Simulation summary

Crystal & Case & Functional & Remark & Result \\
\hline
dried amorphous SiO$_{2}$ substrate with exposed, strained silicon sites and 1.4 × 10¹⁴ free OH groups per cm² & surface Si atom (bonded to 3 O, and to N of the adsorbate; 1.3 Å below the adsorbate-free surface's top heavy atom; one of 3 alike) beside reacted Hf(NEtMe)4 (split into C6H16HfN2 (on O and Si) and 2 × C3H8N (on Si)), coverage 0.69 per nm² & r2SCAN ΔSCF on r2SCAN+rVV10 geometries & its lab check passed, but had no case like this; one small patch, and a learned potential made the glass; the surface is metastable, as it has a lower form; other products may be lower & Si 2p3/2 core-electron binding energy (CEBE) from the adsorbate-free substrate's vacuum level on a scale anchored to one measured line 107.69 eV; Si 2p3/2 CLS relative to the substrate component -1.13 eV; initial-state contribution to the substrate-referenced silicon 2p3/2 binding-energy shift -0.85 eV; final-state contribution to the Si 2p3/2 core-level shift relative to the substrate peak -0.28 eV \\
bare Si(100), with buckled dimers (p(2×2)) & surface Si atom (bonded to 3 Si, and to Si of the adsorbate; 0.3 Å below the adsorbate-free surface's top heavy atom) beside reacted SiMe2Cl2 (split into C2H6ClSi (on Si) and Cl (on Si)), coverage 0.85 per nm² & HSE06 ΔSCF on r2SCAN+rVV10 geometries & its lab check passed, but had no case like this; other products may be lower & Si 2p3/2 core-electron binding energy (CEBE) from the adsorbate-free substrate's vacuum level on a scale anchored to one measured line 104.39 eV; Si 2p3/2 CLS relative to the substrate component 0.09 eV \\
hydroxylated α-Al2O3(0001), with 15.3 bridging OH per nm² & Si atom (in ClH2Si; bonded to 2 H and Cl, and to O of the surface) of the adsorbed product of the step O-H* + SiH2Cl2 → O-SiH2Cl* + HCl, coverage 0.73 per nm² & HSE06 ΔSCF on r2SCAN+rVV10 geometries & its lab check passed, but had no case like this; the product may have lower forms & Si 2p3/2 core-electron binding energy (CEBE) from the adsorbate-free substrate's vacuum level on a scale anchored to one measured line 106.42 eV \\
β-Si3N4(0001) with 6.0 Si-H and 6.0 NH per nm² & surface Si atom (bonded to 3 N, and to O of the adsorbate; 0.1 Å below the adsorbate-free surface's top heavy atom) beside reacted atomic O (turned into OH (with H from the slab, on Si)), coverage 0.67 per nm² & PBEsol ΔSCF on r2SCAN+rVV10 geometries & its lab check passed, but had no case like this; other products may be lower & Si 2p3/2 core-electron binding energy (CEBE) from the adsorbate-free substrate's vacuum level on a scale anchored to one measured line 105.71 eV; Si 2p3/2 CLS relative to the substrate component 0.21 eV \\
OH-terminated amorphous InGaZnO$_{4}$ (6.9 OH nm⁻²) & Si atom (bonded to 4 O, and to O of the surface) of intact adsorbed Si(OEt)4, coverage 0.86 per nm² & PBEsol ΔSCF on r2SCAN+rVV10 geometries & its lab check passed, but had no case like this; one small patch, and a learned potential made the glass; the surface is metastable, as it has a lower form; partly dissociated, with a bond stretched by over 18%; a bond of the surface opens & Si 2p3/2 core-electron binding energy (CEBE) from the adsorbate-free substrate's vacuum level on a scale anchored to one measured line 106.63 eV \\
clean NiSi(010) surface (indexed in Pnma with b as the shortest axis) & surface Si atom (bonded to 4 Ni, and to C of the adsorbate; level with the adsorbate-free surface's top heavy atom) beside reacted CF3 (split into CF2 (on Si) and F (on Si)), coverage 0.89 per nm² & PBEsol ΔSCF on r2SCAN+rVV10 geometries & its lab check passed, but had no case like this; the thin slab distorts; the surface is metastable, as it has a lower form; other products may be lower & Si 2p3/2 core-level binding energy relative to E$_{F}$ (calibrated against one experimental peak) 99.32 eV; Si 2p3/2 CLS relative to the substrate component -0.45 eV \\
clean m-HfO$_{2}$(001) & Si atom (in SiH3; bonded to 3 H, and to O of the surface) of reacted SiH4 (split into SiH3 (on Hf and O) and H (on Hf)), coverage 0.95 per nm² & HSE06 ΔSCF on r2SCAN+rVV10 geometries & its lab check passed, but had no case like this; the surface is metastable, as it has a lower form; other products may be lower & Si 2p3/2 core-electron binding energy (CEBE) from the adsorbate-free substrate's vacuum level on a scale anchored to one measured line 107.62 eV \\
pristine CoSi$_{2}$(111) terminated by a complete Si–Co–Si triple layer & surface Si atom (bonded to 3 Co and Si, and to O of the adsorbate; 0.1 Å above the adsorbate-free surface's top heavy atom) beside intact adsorbed Co(CO)3(NO), coverage 0.91 per nm² & PBEsol ΔSCF on r2SCAN+rVV10 geometries & its lab check passed, but had no case like this; at best metastable, as a reacted form is lower & Si 2p3/2 core-level binding energy relative to E$_{F}$ (calibrated against one experimental peak) 99.63 eV; Si 2p3/2 CLS relative to the substrate component 0.05 eV \\
TiSi$_{2}$(001) (Strukturbericht C54, clean surface) & surface Si atom (bonded to 2 Si and 4 Ti, and to C of the adsorbate; level with the adsorbate-free surface's top heavy atom) beside reacted hexafluorobutadiene (split into C4F3 (on Si and Ti) and 3 × F (on Ti)), coverage 0.64 per nm² & r2SCAN ΔSCF on r2SCAN+rVV10 geometries & its lab check passed, but had no case like this; the thin slab distorts; the surface is metastable, as it has a lower form; other products may be lower & Si 2p3/2 core-level binding energy relative to E$_{F}$ (calibrated against one experimental peak) 99.44 eV; Si 2p3/2 CLS relative to the substrate component 0.47 eV; initial-state contribution to the substrate-referenced silicon 2p3/2 binding-energy shift 0.45 eV; final-state contribution to the Si 2p3/2 core-level shift relative to the substrate peak 0.02 eV \\
adsorbate-free Ru(0001) & Si atom (in C4H10NSi; bonded to H and N, and to 3 Ru of the surface) of reacted SiH3(NEt2) (split into C4H10NSi (on Ru) and 3 × H (on Ru)), coverage 0.99 per nm² & PBEsol ΔSCF on r2SCAN+rVV10 geometries & its lab check passed, but had no case like this; other products may be lower & Si 2p3/2 core-level binding energy relative to E$_{F}$ (calibrated against one experimental peak) 99.42 eV \\
(2×1)-reconstructed Si$_{0.5}$Ge$_{0.5}$(100) with each dimer atom capped by a single H & surface Si atom (bonded to Si and 2 Ge, and to O of the adsorbate; 2.6 Å below the adsorbate-free surface's top heavy atom) beside reacted MoO2Cl2 (split into Cl2HMoO (with H from the slab, on Ge) and O (on Si)), coverage 0.82 per nm² & HSE06 ΔSCF on r2SCAN+rVV10 geometries & its lab check passed, but had no case like this; one random arrangement of the alloy; other products may be lower & Si 2p3/2 core-electron binding energy (CEBE) from the adsorbate-free substrate's vacuum level on a scale anchored to one measured line 104.82 eV; Si 2p3/2 CLS relative to the substrate component 0.82 eV \\